Computed values

crystal; symmetry; method; cell volume per atom [Å^3/atom]
ZrTi5; P-62m; r2SCAN; 18